Computed values

We ran r²SCANh on Cu2CdSiSe2Te2 (#42) and found that its theoretical energy band gap is 1.13 eV.
We ran HISS on stannite Cu2HgSiTe4 (#121) and found that its theoretical energy band gap is 1.25 eV.
We ran HSE on La2Cu2GeAl (#187) and found that its theoretical energy band gap is 0.00 eV.
We ran HSE on VW (#227) (+1.5% biaxial strain in the (111) plane, other dimensions held) and found that its theoretical energy band gap is 0.00 eV.